nickel platinum germanide NiPtGe (space group F4̄3m), using the PdPtGe cell parameters by PBEsol -> magnetic moment per atom 0.00 μB/atom
cesium barium manganese bromide Cs₂BaMnBr₆ (space group P3̄m1) by B1WC -> magnetic moment per atom 0.50 μB/atom